Simulation summary

Crystal, Symmetry, Method, Remark, Mixing energy relative to Ca3GeO and Sr3GeO in the Pm-3m structure [meV/atom]
CaGe2O2Sr5, I4/mmm, HSE06, doubtful: the cell and its end members may not have kept one structure, 11.80